Calculated properties

At the HSE06 level, a neutral Hf vacancy (site 2 of 2) in Hf<sub>3</sub>GeO<sub>8</sub> (P2/m) (supercell size: 24 atoms) shows a calculated maximum gap around the Fermi energy of 1.720 eV, a calculated E<sub>gap</sub> (HOMO-LUMO) of 1.659 eV, a cell spin magnetic moment of 4 μB and a largest local spin magnetic moment μ<sub>spin</sub> of 0.672 μB.
At the r2SCAN level, Co<sub>2</sub>AlSi<sub>2</sub> (10-10) (P-3m1) (6.7 Å thick film) shows a mean nearest-neighbour distance of 2.259 angstrom, a vertical distance between the film's topmost and bottommost nuclei of 5.515 angstrom and a shortest nearest-neighbor distance of 2.246 angstrom.
At the SOGGA level, a neutral P vacancy (5-fold site) in Ca2Pt7CuP3 (I-4m2) (26-atom cell, from the pure elements) (remark: doubtful: it includes the strain energy of another functional's geometry) shows a defect formation energy of 3.88 eV.
According to r2SCAN, a neutral B interstitial defect in perovskite LiNiH<sub>3</sub> (40-atom cell, chemical potentials of the pure elements) (remark: doubtful) has a defect formation energy of 2.86 eV.
At the r2SCAN level, Ag substituting for Mg in MgLaCuGa (F-43m) (1 in 8) shows a unit-cell edge length a of 6.979 angstrom, an avg. dopant–NN distance (8 neighbors) of 2.993 angstrom and a change in cell volume per atom of -0.740 %.
According to r2SCAN, Sc<sub>3</sub>RhCo<sub>2</sub> (101) (P4/mmm) (11.8 Å thick film) has a spin polarization near the Fermi level of 18.18 % and a largest local spin magnetic moment μ<sub>spin</sub> of 1.736 μB.
At the HSE06 level, Ca<sub>5</sub>Ag<sub>4</sub>Zn (P4/mmm) shows a near-Fermi-level density of states (DOS, window half-width ≈ 0.2 eV) of 0.626 states/eV per atom.
At the LDA level, an In-for-Mg substitution in Mg<sub>2</sub>SnGeN<sub>4</sub> (Pmn2<sub>1</sub>) (1/8 substitution) shows a calculated maximum gap around the Fermi energy of 1.198 eV and a calculated E<sub>gap</sub> (HOMO-LUMO) of 0.000 eV.
According to LDA, Ba<sub>2</sub>Au<sub>2</sub>Sn (C2/m) has a calculated band gap E<sub>g</sub> of 0.00 eV.
At the PBEsol level, NiCo<sub>2</sub>Se<sub>4</sub> (010) (C2/m) (8.9 Å thick film) shows a surface energy of 0.74 J/m^2.
According to PBEsol, TiSi2-type TiGe<sub>2</sub> (001) (6.5 Å thick film) has a workfunction of 4.13 eV.
According to PBEsol, a neutral Y vacancy in YZrMo<sub>4</sub> (F-43m) (24-atom cell, chemical potentials of the pure elements) has a defect formation energy of 4.95 eV.